non-crystalline Al$_{0.2857}$Mg$_{0.1429}$O$_{0.5714}$, C$_\text{O}$ defect, avg. over sites | r²SCAN (remark: the same calculation in HSE06 failed its lab check; a learned potential made the glass) | transition level (0/2-) above E$_{v}$ 2.74 eV
non-crystalline N$_{0.5714}$Si$_{0.4286}$, Sn$_\text{Si}$ defect, avg. over sites | HSE06 (remark: this method failed its lab check in oxides; a learned potential made the glass; the carrier often lies away from the defect) | donor level (+/0) above E$_{v}$ 0.37 eV | donor ionization energy (+/0) 3.84 eV
non-crystalline Ta$_{0.2857}$O$_{0.7143}$, Br$_\text{O}$ defect, avg. over sites | HSE06 (remark: this method failed its lab check; a learned potential made the glass) | donor level (+/0) above E$_{v}$ 4.31 eV | donor ionization energy (+/0) 0.58 eV | acceptor ionization energy (0/-) 4.21 eV | acceptor level (0/-) below E$_{c}$ 0.68 eV | transition level (+/-) above E$_{v}$ 4.26 eV | transition level (+/-) below E$_{c}$ 0.63 eV
non-crystalline Hf$_{0.1667}$Si$_{0.1667}$O$_{0.6667}$, C$_\text{Si}$ defect, avg. over sites | HSE06 (remark: this method failed its lab check; a learned potential made the glass; the carrier often lies away from the defect) | donor level (+/0) above E$_{v}$ 0.78 eV | donor ionization energy (+/0) 5.16 eV | acceptor ionization energy (0/-) 5.03 eV | acceptor level (0/-) below E$_{c}$ 0.91 eV | double acceptor level (-/2-) above E$_{v}$ 3.98 eV | double acceptor level (-/2-) below E$_{c}$ 1.96 eV
amorphous ZrO2, interstitial B, mean over sites | HSE06 (remark: this method failed its lab check; a learned potential made the glass; the carrier often lies away from the defect) | triple donor level (3+/2+) above E$_{v}$ 4.22 eV | triple donor level (3+/2+) below E$_{c}$ 0.99 eV | double donor level (2+/+) above E$_{v}$ 4.21 eV | double donor level (2+/+) below E$_{c}$ 1.00 eV
non-crystalline Zr$_{0.1818}$Al$_{0.1818}$O$_{0.6364}$, C$_\text{O}$ defect, avg. over sites | HSE06 (remark: this method failed its lab check; a learned potential made the glass) | double acceptor level (-/2-) above E$_{v}$ 3.46 eV | double acceptor level (-/2-) below E$_{c}$ 1.81 eV | transition level (2+/0) above E$_{v}$ 3.00 eV | transition level (2+/0) below E$_{c}$ 2.27 eV | transition level (+/-) above E$_{v}$ 3.35 eV | transition level (+/-) below E$_{c}$ 1.93 eV
non-crystalline Hf$_{0.3333}$O$_{0.6667}$, Cu$_\text{i}$ defect, avg. over sites | r²SCAN (remark: the same calculation in HSE06 failed its lab check; a learned potential made the glass) | triple donor level (3+/2+) above E$_{v}$ 0.20 eV | double donor level (2+/+) above E$_{v}$ 1.30 eV | donor level (+/0) above E$_{v}$ 3.97 eV | acceptor ionization energy (0/-) 3.23 eV | transition level (+/-) above E$_{v}$ 3.60 eV
non-crystalline Al$_{0.5}$N$_{0.5}$, N$_\text{i}$ defect, avg. over sites | HSE06 (remark: this method failed its lab check in oxides; a learned potential made the glass) | triple acceptor level (2-/3-) above E$_{v}$ 2.11 eV | triple acceptor level (2-/3-) below E$_{c}$ 1.41 eV | transition level (+/-) above E$_{v}$ 1.09 eV | transition level (+/-) below E$_{c}$ 2.43 eV | transition level (-/3-) above E$_{v}$ 2.51 eV | transition level (-/3-) below E$_{c}$ 1.00 eV
amorphous InGaZnO4, interstitial Cu, mean over sites | HSE06 (remark: this method failed its lab check; a learned potential made the glass) | triple donor level (3+/2+) above E$_{v}$ 0.29 eV | triple donor level (3+/2+) below E$_{c}$ 2.40 eV | double donor level (2+/+) above E$_{v}$ 2.04 eV | double donor level (2+/+) below E$_{c}$ 0.65 eV
non-crystalline Al$_{0.4}$O$_{0.6}$, Fe$_\text{Al}$ defect, avg. over sites | HSE06 (remark: this method failed its lab check; a learned potential made the glass) | donor level (+/0) above E$_{v}$ 0.77 eV | donor ionization energy (+/0) 4.70 eV | acceptor ionization energy (0/-) 3.58 eV | acceptor level (0/-) below E$_{c}$ 1.88 eV
amorphous TiO2, Sn on Ti's site, mean over sites | r²SCAN (remark: the same calculation in HSE06 failed its lab check; a learned potential made the glass) | donor level (+/0) above E$_{v}$ 0.32 eV | acceptor ionization energy (0/-) 2.92 eV | double acceptor level (-/2-) above E$_{v}$ 3.12 eV
non-crystalline Te$_{0.3333}$O$_{0.6667}$, H$_\text{O}$ defect, avg. over sites | HSE06 (remark: this method failed its lab check; a learned potential made the glass) | donor level (+/0) above E$_{v}$ 2.86 eV | donor ionization energy (+/0) 1.07 eV | acceptor ionization energy (0/-) 1.81 eV | acceptor level (0/-) below E$_{c}$ 2.11 eV | transition level (+/-) above E$_{v}$ 2.33 eV | transition level (+/-) below E$_{c}$ 1.59 eV
non-crystalline Hf$_{0.1818}$Si$_{0.1818}$N$_{0.1818}$O$_{0.4545}$, Se$_\text{Si}$ defect, avg. over sites | HSE06 (remark: this method failed its lab check in oxides; a learned potential made the glass; the carrier often lies away from the defect) | double donor level (2+/+) above E$_{v}$ 1.12 eV | double donor level (2+/+) below E$_{c}$ 3.26 eV | donor level (+/0) above E$_{v}$ 0.75 eV | donor ionization energy (+/0) 3.63 eV | transition level (2+/0) above E$_{v}$ 0.94 eV | transition level (2+/0) below E$_{c}$ 3.45 eV
non-crystalline La$_{0.1818}$Si$_{0.1818}$O$_{0.6364}$, Y$_\text{La}$ defect, avg. over sites | HSE06 (remark: this method failed its lab check; a learned potential made the glass; the carrier often lies away from the defect) | donor level (+/0) above E$_{v}$ 0.79 eV | donor ionization energy (+/0) 5.04 eV | acceptor ionization energy (0/-) 5.35 eV | acceptor level (0/-) below E$_{c}$ 0.48 eV
non-crystalline Si$_{0.4}$N$_{0.4}$O$_{0.2}$, Bi$_\text{Si}$ defect, avg. over sites | r²SCAN (remark: the same calculation in HSE06 failed its lab check in oxides; a learned potential made the glass) | donor level (+/0) above E$_{v}$ 0.53 eV | acceptor ionization energy (0/-) 0.53 eV | double acceptor level (-/2-) above E$_{v}$ 3.37 eV | transition level (+/-) above E$_{v}$ 0.53 eV